Compound	System	Theory	Remark	Result
Si(100)-(2×1), with one H on each dimer atom, then modified (H replaced by Cl: 3.4 per nm²)	recoil ejection of Cl from the surface, kick along the outward normal to the Cl atom, which has 1 Cl-Si bond to the surface and is outermost, 1.18 nm² cell at 0 K	r²SCAN	Bader's method divides the host's own bonds unreliably	mean partial charge from Bader analysis on the silicon attached to it before momentum transfer 0.63 e
the reaction Ru(CH3)F4* → RuF4* + CH3* on Al-terminated RuAl(100)	-	r2SCAN+rVV10//rev-vdW-DF2	this method puts whole depositions too far uphill	ΔE of reaction with adsorbates at infinite separation -0.22 eV